With r2SCAN+rVV10, we obtain for OsRhYS5 in C2/m, No. 12 (remark: the magnetic order is undecided) a maximum magnetic moment on an individual atom of 0.34 Bohr magnetons, a volume magnetization μ0M of 0.00 T, a modulus of the electron spin polarization P(EF) of 0.00 % and an energy of the lowest non-ferromagnetic order relative to the ferromagnetic state of 0.0 meV per magnetic atom.